{"formula": "amorphous In-Ga-O with In:Ga = 1:5", "case": "Ga atom (neighbours O at 1.87, 1.88, 1.95 and 1.97 Å; nearest metal Ga at 2.87 Å; 1.78 Å from the defect) at an O vacancy (charge +1; the missing O was bonded to 3 Ga; nearest metals Ga at 1.8 Å, Ga at 1.8 Å, Ga at 2.0 Å, Ga at 3.3 Å and Ga at 3.5 Å)", "xc": "LAK on r2SCAN geometries", "remark": "not checked against measurements; a learned potential made the glass; the isotropic part lacks core polarization; this form is never the stable one in HSE06", "isotropic component of the ⁶⁹Ga hyperfine coupling tensor [MHz]": 152, "⁶⁹Ga hyperfine tensor principal component with the smallest absolute value [MHz]": 138, "intermediate-magnitude principal component of the gallium-69 hyperfine interaction [MHz]": 139, "largest-magnitude ⁶⁹Ga A-tensor principal component [MHz]": 179}
{"formula": "a-Ga₂O₃", "case": "Ga atom (neighbours O at 1.87, 1.90, 1.93, 1.96 and 1.99 Å; nearest metal Ga at 2.90 Å; 4.67 Å from the defect) at an O vacancy holding one H (charge 0; as H on metal; the missing O was bonded to 3 Ga; nearest metals Ga at 1.7 Å, Ga at 1.9 Å, Ga at 2.5 Å, Ga at 3.3 Å and Ga at 3.3 Å)", "xc": "HSE06 on r2SCAN geometries", "remark": "not checked against measurements; a learned potential made the glass; this method's Ga and In couplings were 30 to 70% too small in two measured radicals; the isotropic part lacks core polarization; this form is never the stable one in HSE06", "isotropic component of the ⁶⁹Ga hyperfine coupling tensor [MHz]": 88.0, "⁶⁹Ga hyperfine tensor principal component with the smallest absolute value [MHz]": 85.0, "intermediate-magnitude principal component of the gallium-69 hyperfine interaction [MHz]": 85.0, "largest-magnitude ⁶⁹Ga A-tensor principal component [MHz]": 93.0}
{"formula": "amorphous Ga-Zn-O with Ga:Zn = 5:1", "case": "Ga atom (neighbours O at 1.89, 1.90 and 1.99 Å; nearest metal Ga at 2.97 Å; 1.96 Å from the defect) with the most spin in its sphere at an O vacancy holding one H (charge 0; as H on metal; the missing O was bonded to 2 Ga and 1 Zn; nearest metals Ga at 1.9 Å, Ga at 2.0 Å, Zn at 2.3 Å, Ga at 3.2 Å and Ga at 3.3 Å)", "xc": "HSE06 on r2SCAN geometries", "remark": "not checked against measurements; a learned potential made the glass; it may ionize in a larger cell; this method's Ga and In couplings were 30 to 70% too small in two measured radicals; the isotropic part lacks core polarization; this form is never the stable one in HSE06", "isotropic component of the ⁶⁹Ga hyperfine coupling tensor [MHz]": 4889, "⁶⁹Ga hyperfine tensor principal component with the smallest absolute value [MHz]": 4805, "intermediate-magnitude principal component of the gallium-69 hyperfine interaction [MHz]": 4806, "largest-magnitude ⁶⁹Ga A-tensor principal component [MHz]": 5056}
{"formula": "InGaZnO₄ (amorphous, quench rate = 3 K/ps)", "case": "Ga atom (neighbours O at 1.85, 1.91, 2.00, 2.01 and 2.06 Å; nearest metal In at 3.03 Å; 2.21 Å from the defect) at interstitial H (charge 0; as H on metal; nearest metals Zn at 1.8 Å, Ga at 2.2 Å, Zn at 2.4 Å, Zn at 2.6 Å and Ga at 2.7 Å)", "xc": "HSE06 on r2SCAN geometries", "remark": "a learned potential made the glass; this method's Ga and In couplings were 30 to 70% too small in two measured radicals; the isotropic part lacks core polarization; this form is never the stable one in HSE06", "isotropic component of the ⁶⁹Ga hyperfine coupling tensor [MHz]": -94.3, "⁶⁹Ga hyperfine tensor principal component with the smallest absolute value [MHz]": -91.4, "intermediate-magnitude principal component of the gallium-69 hyperfine interaction [MHz]": -93.7, "largest-magnitude ⁶⁹Ga A-tensor principal component [MHz]": -97.9}
{"formula": "amorphous In-Ga-Zn-O (In:Ga:Zn = 1:3:2)", "case": "Ga atom (neighbours O at 1.87, 1.88, 1.90 and 1.90 Å; nearest metal Zn at 2.89 Å; 4.84 Å from the defect) at an O vacancy holding one H (charge 0; as H on metal; the missing O was bonded to 3 Ga; nearest metals Ga at 1.9 Å, Ga at 1.9 Å, Ga at 2.0 Å, Ga at 3.3 Å and Ga at 3.3 Å)", "xc": "HSE06 on r2SCAN geometries", "remark": "not checked against measurements; a learned potential made the glass; it may ionize in a larger cell; this method's Ga and In couplings were 30 to 70% too small in two measured radicals; the isotropic part lacks core polarization; this form is never the stable one in HSE06", "isotropic component of the ⁶⁹Ga hyperfine coupling tensor [MHz]": 124, "⁶⁹Ga hyperfine tensor principal component with the smallest absolute value [MHz]": 120, "intermediate-magnitude principal component of the gallium-69 hyperfine interaction [MHz]": 120, "largest-magnitude ⁶⁹Ga A-tensor principal component [MHz]": 131}